DFT results

Task: estimate the r2SCAN+rVV10 result for Cl₈MgTl₂ (#12).
Answer: shear modulus 9 GPa and Young's modulus 22 GPa

Q: What does r2SCAN give for GaInTe₃ (#9)?
A: The shear modulus is 14 GPa and the Young's modulus is 36 GPa.

Q: What does r2SCAN+rVV10 give for K₃NaSe₂ (#11)?
A: The shear modulus is 12 GPa and the Young's modulus is 29 GPa.

Task: estimate the r2SCAN result for orthorhombic Ca₂Si (#62).
Answer: shear modulus 24 GPa and Young's modulus 60 GPa

Q: What does r2SCAN+rVV10 give for AgBi₂Ca (#129)?
A: The shear modulus is 18 GPa and the Young's modulus is 48 GPa.

Task: estimate the r2SCAN result for S₄Sc₅Si (#87).
Answer: shear modulus 64 GPa and Young's modulus 157 GPa

Q: What does r2SCAN give for Eu2ZnSn3 (P63/mmc)?
A: The shear modulus is 28 GPa and the Young's modulus is 70 GPa.

Task: estimate the r2SCAN result for Hf₄N₆Sc (#63).
Answer: shear modulus 124 GPa and Young's modulus 316 GPa

Q: What does r2SCAN give for F₆GeZn (#148)?
A: The shear modulus is 35 GPa and the Young's modulus is 79 GPa.

Task: estimate the r2SCAN result for Cu2Sb-type AlGeMn (#129).
Answer: shear modulus 72 GPa and Young's modulus 177 GPa

Task: estimate the r2SCAN result for Au₂Ca₅ (#15).
Answer: shear modulus 12 GPa and Young's modulus 32 GPa

Task: estimate the r2SCAN+rVV10 result for KAu2Bi4 (P42/mnm).
Answer: shear modulus 14 GPa and Young's modulus 38 GPa

Q: What does r2SCAN give for BiHfRu (#216)?
A: The shear modulus is 39 GPa and the Young's modulus is 106 GPa.

Q: What does r2SCAN give for CrB-type GaSc?
A: The shear modulus is 52 GPa and the Young's modulus is 129 GPa.

Q: What does r2SCAN give for Ba3PdAs2 (R-3m)?
A: The shear modulus is 16 GPa and the Young's modulus is 42 GPa.

Task: estimate the r2SCAN+rVV10 result for HgPb₂Sb₄Zn (#82).
Answer: shear modulus 17 GPa and Young's modulus 46 GPa